According to r2SCAN meta-GGA, Re on the Te site (Re_Te) in α-tellurium dioxide (space group P41212) (remark: this charge state isn't settled) has a closest rhenium–oxygen distance, charge state -3 of 1.74 Å and a displacement of Re from the lattice site in charge state -3 of 0.53 Å.